Calculations on Si: silicon with 3 O and 1 H added, in charge state +1, structure 772f5d with PBEsol yield an E − E_initial of -0.33 eV.